DFT results

RuP₂O₆ [C2/c, no. 15] | r2SCAN+rVV10 | shear elastic modulus: 48 GPa | tensile modulus: 120 GPa
Ca₂AlO₃Cl [P4/nmm, no. 129] | HSE06 | calculated band gap: 5.67 eV
Hg2Mo3I7Cl [P-1] | HSE06 | calculated band gap: 2.27 eV
Bi₂CuO₄ [P4/ncc, no. 130] | r2SCAN+U, quasi-harmonic to first order | αV/3 (300 K, r2SCAN+U): 8.5 10⁻⁶/K | linear expansion coefficient α averaged over 300–1000 K using r2SCAN with a Hubbard U correction: 9.3 10⁻⁶/K | thermodynamic Grüneisen parameter at 300 K from r2SCAN with a Hubbard U correction: 0.68 | r2SCAN+U thermal pressure coefficient at 300 K: 1.53 MPa/K
mixed-valence perovskite CsAuI₃(101) slab | r2SCAN+rVV10 | surface formation energy: 0.24 J m⁻²
ScTi2Ru4Bi [I4/mmm], (110) surface | RPBE (remark: on the TiRu side of (110), next to Ru and Ti) | dissociation barrier of adsorbed N₂ (RPBE): 0.81 eV | DFT-RPBE transition state energy for dissociative chemisorption of N₂: -0.21 eV | RPBE energy of N₂ fragments coadsorbed on neighboring sites: -1.65 eV
Nb₃Hg₂B₄ [P-3m1, no. 164], face: (0 0 1) | r2SCAN, with faces that a learned potential relaxed and DFT didn't | E_form of a 5 nm particle from MLFF-relaxed slabs not re-relaxed in DFT: -0.330 eV per atom
AsSe2 [C2/m] | DD-r2SCANH with spin-orbit coupling | calculated band gap: 1.16 eV
In₇Ga₅O₁₈ [Cm, no. 8] | r2SCAN | V/N: 12.6 Å3/atom
LiZn2BS4 [Pnma] | HSE06 | calculated band gap: 4.04 eV
ZnAlPSe [P3m1, no. 156] | r2SCAN+rVV10 | V/N: 21.3 Å3/atom
La3AlTe6 [P21212] | r2SCAN | net spin moment: 0.00 μB/atom